Simulation summary

At the r2SCAN meta-GGA level, the barium lanthanum platinum oxide BaLa$_2$PtO$_5$ (space group P4/mbm) shows an enthalpy of formation of -2.9 eV per atom.
At the r2SCAN meta-GGA level, the scandium copper germanide Sc$_3$Cu$_4$Ge$_4$ (space group Immm) shows an enthalpy of formation of -0.6 eV per atom.